compound	symmetry	case	theory	remark	result
SrMg4Ge3	P4/mmm	-	PBEsol	-	electronic density of states near the Fermi level (within about 0.2 eV) 0.197 states/eV per atom
RbVBr3	P63/mmc	+1.5% axial strain along [1-100] at fixed cross-section	r2SCAN	-	nearest-neighbor distance averaged over all atoms 2.863 Å; distance from vanadium to the closest atom in its first coordination shell 2.646 Å; maximum first-shell bond length around vanadium 2.650 Å
AuInGeSe4	I-4	constrained to the AgInGeSe4 lattice	WC	doubtful: the gap is so narrow that the bands may be inverted	hole effective mass mh* harmonically averaged over directions 0.095 mₑ
HfBi2Sb	Cmc21	-	LDA	-	electronic density of states near the Fermi level (within about 0.2 eV) 0.487 states/eV per atom
K3Tl3H4F2	C2	-	r2SCAN+D3(BJ)-ATM+SOC	-	E_form -0.8 eV/atom
hcp Ru	P63/mmc	+0.8% biaxial strain in the (0001) plane	PBEsol+DMFT	-	largest long-lived d-shell local moment in the paramagnetic state 0.087 μ_B; largest instantaneous d-shell magnetic moment 1.589 μ_B; quasiparticle mass renormalisation 1.189
Hf2Ti4NiSb	Pm	-0.8% isotropic strain within the (100) plane	HSE12s	-	electronic density of states near the Fermi level (within about 0.2 eV) 0.704 states/eV per atom; strain-induced change in total energy 1.655 meV/atom; mean biaxial stress (tension positive) -1.989 GPa
BaAl2Ti2O8	P-3	-	HSEsol	-	theoretical electronic band gap 6.5 eV
K3Mg2F7	I4/mmm	-	GW (G0W0@HSE06)	-	theoretical electronic band gap 11.5 eV
Ir3Pd5	C2/c	-	PET-MAD-S 1.6 (machine-learned potential)	-	volume per atom 15 Å^3/atom
WRhNi2	I4/mmm	-0.5% biaxial strain in the (100) plane	r2SCAN	-	theoretical electronic band gap 0.0 eV
D022 TiAl3	-	-	PET-OMat-S (machine-learned potential)	-	lowest q = 0 optical phonon frequency ν_opt (minus sign if imaginary) 200.1 cm-1
Co6BSn2	P-62m	-	PBEsol	-	electronic density of states near the Fermi level (within about 0.2 eV) 1.303 states/eV per atom; spin polarization near the Fermi level -64.25 %; largest on-site spin moment 1.115 μ_B
AlBNAs	P3m1	-	r2SCAN+rVV10	-	ρ 4.272 g/cm³; nearest-neighbor distance averaged over all atoms 1.883 Å; cell length a 3.012 Å; lattice parameter c 18.80 Å; first-shell ⟨d⟩ at the As site 2.027 Å
C12H4F4Cl2O2	P-1	-	GAM	doubtful	electron effective mass 3.32 mₑ
In4GaScN6	P3	constrained to the In4GaAlN6 lattice	r2SCAN	-	theoretical electronic band gap 1.3 eV